- Ce-doped anatase TiO₂ (I41/amd) with 6.25% of the Ti sites substituted (1.8×10²¹ cm⁻³), periodic neutral impurities, r2SCAN lattice of the undoped host, spin-orbit coupling neglected: TASK on r2SCAN geometries (remark: not checked against measurements) dopant scattering potential for electrons (rms matrix element times cell volume, between states 0.66 Å⁻¹ apart and 0.12 eV from the band edge) 63 eV Å³
- gas-phase conversion of WO(OH)F₃ to WO(OH)₂F₂ via protonolysis by H₂O with release of HF: CCSD(T)//ωB97X-D3(BJ) (remark: the same calculation in ωB97M-V missed its lab check on activation energies; the saddle lies below the separated products; its basis overbinds saddles with such heavy atoms, so the barrier is probably too low) activation enthalpy at 298 K (from separated reactants, singlet path) -0.8 kJ/mol
- bare Cu(111), C atom (bonded to H, 2 C and La; one of 15 alike) of intact adsorbed LaCp3, coverage 1.14 per nm²: RPBE ΔSCF on r2SCAN+rVV10 geometries (remark: not checked against measurements; at best metastable, as a reacted form is lower) core-level C 1s binding-energy shift (relative to C bonded to H, 2 C and La in gaseous LaCp3, after adding the adsorbate-free surface's work function) -1.43 eV
- amorphous indium gallium zinc oxide with an atomic ratio of In:Ga:Zn = 1:3:6, O atom (bonded to 1 Ga and 2 Zn; 3.88 Å from the defect) at interstitial H (charge -1; as H on metal; nearest metals Zn at 1.6 Å, Zn at 1.8 Å, Ga at 2.5 Å, Zn at 3.1 Å and In at 3.2 Å): r²SCAN (remark: not checked against measurements; a learned potential made the glass; usually not the lowest form at this charge; without the cell's charged background, about 0.2 eV higher per unit of positive charge; with the core hole its sign may differ) initial-state O 1s binding-energy shift (relative to its element's mean in the defect-free film) -0.48 eV, initial-state O 1s binding-energy shift (relative to the same atom without the defect) 0.07 eV
- reaction AlH(Cp)* → AlH* + (Cp)* on Al-terminated Ni2Al3(10-11): harmonic transition-state theory on rev-vdW-DF2 (remark: this method missed its lab check on barriers) log10 of the forward rate constant in s⁻¹ (200 °C) 9.5, log10 of the forward rate constant in s⁻¹ (300 °C) 10.1, log10 of the forward rate constant in s⁻¹ (400 °C) 10.5, log10 of the backward rate constant in s⁻¹ (300 °C, per site at unit coverages) 4.5
- silicon solute at the Σ9 (221)[11̄0] coincidence-site-lattice symmetric tilt boundary in bcc tungsten, one segregated atom for every 0.90 nm² of boundary: r²SCAN (remark: this method missed its lab check) segregation energy from a substitutional site in bulk W (negative if bound) (most stable site) -2.10 eV
- adsorbed AlCl₃ on Al-terminated Al₃Ta(110) carrying 15.1 pre-adsorbed F per nm², simulation cell of 1.4 nm² in the surface plane: r2SCAN+rVV10//rev-vdW-DF2 (remark: the same calculation in rev-vdW-DF2 missed its lab check on clean surfaces; the surface itself rearranges; the layer rearranges into a lower form than its reference; it may split as it lands; the search may have missed a lower arrangement of the layer; may include a further rebuilding of the surface; it binds differently on the clean surface) change in adsorption energy from the clean surface (positive if weaker) 0.83 eV
- elementary step Cu(hfac)(cod)* → Cu(cyclo[CCH₂CH₂CHCHCH₂CH₂CH])(hfac)* + H* on θ-CuAl₂(001) (Al termination) precovered with 3.8 C₂H₅/nm², 1.83 nm² cell, cod: 1,5-cyclooctadiene, hfac: hexafluoroacetylacetonate: RPBE//rev-vdW-DF2 (remark: the barrier may be too high, as the path starts above the reactants' lowest state; the surface itself rearranges; the layer rearranges into a higher form than its reference, and a lower one may exist) energy of the transition state relative to the gas-phase reactant 3.20 eV
- reaction HfCpCl3* → HfCpCl2* + Cl* on Hf/N-terminated HfN(100): rev-vdW-DF2 (remark: this method puts whole depositions too far uphill) reaction energy (each species adsorbed separately) -0.01 eV
- amorphous indium gallium zinc oxide with an atomic ratio of In:Ga:Zn = 3:2:1, O atom (bonded to 2 In and 1 Ga; 3.57 Å from the defect) at interstitial H (charge +1; as a hydroxyl; nearest metals Ga at 2.4 Å, Zn at 2.7 Å, In at 2.7 Å, Ga at 2.8 Å and In at 3.2 Å): HSE06 on r2SCAN geometries (remark: such values missed their lab check; a learned potential made the glass) quadrupole coupling C_Q of ¹⁷O 5.67 MHz
- germanium vacancy close to the Ge(001)/GeO₂ interface, in Ge, 2.1 Å from interface 1, site coordinated by 4 Ge, EF at the Ge VBM, chemical potential referenced to Ge: HISS (remark: one site in one model; includes a wider rearrangement of the stack; its rebonding leaves an atom further out short of a bond; not converged with the cell's size; not checked against measurements) formation energy (charge -4) 6.01 eV
- gas-phase dissociation Ge(hmds)(OH) → Ge(hmds) + OH, hmds: bis(trimethylsilyl)amido: B2GP-PLYP-D3(BJ)//ωB97X-D3(BJ) (remark: not checked against measurements) bond dissociation energy at 0 K 4.37 eV
- fourth transition state in the aqueous cleavage of the Si-N bond of SiF3-N(SiH3)2 (a cluster model of silicon nitride) by acetic acid, 3 further explicit waters, etchant at 1 mol/L, associative path; at this point: Si-O forms and 3 H transfers: B3LYP-D4/C-PCM Si-N distance (bond to the leaving group) 1.967 Å, magnitude of the imaginary frequency 356 cm-1, Si-O distance (forming bond) 2.118 Å, angle between the forming bond and the bond to the leaving group 84 degrees
- uncovered Mo(110) substrate, one impact of a neutral 25 eV Ne atom, incidence along the surface normal, lateral distance 0.87 Å to an Mo at the top and 0.84 Å to an Mo 2.1 Å below the top, slab temperature 0 K, at peak projectile force: r2SCAN+rVV10 on r2SCAN geometries (remark: not checked against measurements; one trajectory, not a mean) potential energy (relative to the slab at rest and the projectile far away) 15.74 eV
- As on Se's site in free-standing monolayer 1T-SnSe2: HSE (remark: such sites, shapes and spins missed their lab check) net spin moment (charge +2) 1 μB, distance from the As atom to its nearest neighbour, Se (charge +2) 2.37 Å, Bader charge of the As atom (charge +2) 0.11 e, net spin moment (charge +1) 0.0 μB, distance from the As atom to its nearest neighbour, Se (charge +1) 2.38 Å, Bader charge of the As atom (charge +1) 0.02 e
- interstitial hydrogen in amorphous indium tin zinc oxide (In:Sn:Zn = 4:1:1), q = +1, H attached to an O that binds Zn at 2.11 Å, In at 2.19 Å and In at 2.25 Å, with the second-nearest O 1.73 Å from H: r²SCAN (remark: a learned potential made the glass; this method's wavenumbers just missed their lab check) harmonic O-H stretch wavenumber 3228 cm-1, O-H bond length 0.990 Å, Bader charge of H 0.61 e